Simulation summary

DFT (PBEsol) run on InGa4 (space group P4/nbm), (1 0 0)-oriented surface, 8.6 Å film finished: density of states within about 0.2 eV of the Fermi level = 0.349 states/eV per atom
PBE0 run on Al2PAs (space group Pmn21) finished: calculated band gap = 2.81 eV